Simulation summary

We ran r²SCAN on a La substitutional on Ga in ordered Ga0.75Al0.25P in #215 (chemically ordered alloy) and found that its Bader charge on La for defect charge state q = +1 is 1.70 e and its Bader charge on La for defect charge state q = 0 is 1.69 e.